Simulation summary

* CdSnS [P3m1]: DFT (r2SCAN) calculated density 6.095 g/cm³, nearest-neighbor distance averaged over all atoms 2.793 Å, unit-cell edge length a 3.894 Å, ⟨d⟩ from the Cd site to its 6 NNs 2.926 Å
* PtBa2O2F2 [I4/mmm]: SevenNet-l3i5 (machine-learned potential) softest optical mode frequency at q = 0 (negative if unstable) -60.20 cm⁻¹
* Au2AsBi [I-42d]: BEEF-vdW calculated band gap 0.00 eV
* In4AlP2Sb3 [Imm2]: DFT (r2SCAN) longitudinal wave velocity of the polycrystalline aggregate 4.257 km s⁻¹, shear sound speed (polycrystalline) 2.344 km s⁻¹, Debye temperature derived from elastic moduli 250.6 K
* InAuO2 [P63/mmc], using the AuBiO2 cell parameters: DFT (r2SCAN) nearest-neighbor distance averaged over all atoms 2.157 Å, ⟨d⟩ from the In site to its 6 NNs 2.364 Å
* TiSc4AsTe2 [P2/m]: PET-OMat-S (machine-learned potential) (remark: not the ground state) softest optical mode frequency at q = 0 (negative if unstable) -74.40 cm⁻¹
* PdCs2F3I [Amm2]: PET-MAD-S 1.6 (machine-learned potential) ΔH_f -2.14 eV per atom
* CoMoZr4 [I422], using the Zr4FeCo cell parameters: DFT (r2SCAN) N(E) within ~0.2 eV of E_F 1.130 states/eV per atom
* SiP2O6F2 [P-3], -0.75% biaxial strain parallel to (0001): MACE-MPA-0+D3(BJ) (machine-learned potential) mean atomic volume 12.3 Å³/atom
* IrCo3TaTi [R3m]: r2SCAN+rVV10 net spin moment 0.63 μB/atom
* Na2FeSnSe4 [I-4]: MACE-MPA-0 (machine-learned potential) (remark: not the ground state) ΔH_f -0.61 eV per atom
* potassium hexafluoroiodate(V) [R-3m]: hybrid DFT (HSE06) (remark: doubtful: it includes the strain energy of another functional's geometry) ΔH_f -1.87 eV per atom
* In4NiPd [P4/mmm]: HSE12s+SOC mean atomic volume 20.6 Å³/atom
* As4Te3S3 [Cm], (001)-plane biaxial strain: +2.4%, cell clamped out of plane: r2SCAN+D4 calculated band gap 0.74 eV
* Pt2WSe3Te3 [Cm], under 4 GPa: rVV10 N(E) within ~0.2 eV of E_F 0.645 states/eV per atom
* Pt5S8Se2 [P-3m1]: rev-vdW-DF2 ΔH_f -0.45 eV per atom
* TlK2PO4 [Imm2], -1.5% biaxial strain parallel to (001): hybrid DFT (HSE06) unit-cell edge length a 5.629 Å, unit-cell edge length b 8.062 Å, cell parameter along the c axis 6.117 Å, calculated density 4.517 g/cm³, nearest-neighbor distance averaged over all atoms 1.930 Å, shortest O–neighbor distance in the first coordination shell 1.535 Å
* Cu3SbSe4 [Fmm2]: BLYP N(E) within ~0.4 eV of E_F 0.404 states/eV per atom
* Zr4NbN5 [R-3m]: PET-OMat-S (machine-learned potential) mean atomic volume 11.9 Å³/atom
* AlIn3NSb3 [P3m1]: DFT (PBEsol) mean atomic volume 28.0 Å³/atom
* cobalt digermanide [C2/m], (001)-plane biaxial strain: +3%, cell clamped out of plane: BEEF-vdW N(E) within ~0.2 eV of E_F 0.574 states/eV per atom
* magnesium boronitride [P4/mmm]: DFT (LDA) calculated band gap 0.28 eV
* Sn2CoLa6 [P-62m], -0.75% biaxial strain parallel to (0001): hybrid DFT (HSE06) N(E) within ~0.2 eV of E_F 1.001 states/eV per atom, total energy per atom referenced to zero strain 0.644 meV atom⁻¹, mean in-plane stress σ_∥ (positive = tensile) -0.503 GPa
* CdGdCsSe3 [Cmcm]: DFT (r2SCAN) highest spin moment of any atom 6.987 μ_B